Cu1 Sb1 Y1 (111) surface in F-43m by r²SCAN → surface formation energy 0.69 J m⁻²